Computed values

r2SCAN+D3(BJ) run on In2GaTe2S [P4mm], at 3 GPa finished: R(589 nm) = 35.29 %, optical constant n at 589 nm = 2.847, extinction coefficient at 589 nm = 1.673, optical constant n at 193 nm = 1.279, extinction coefficient at 193 nm = 2.280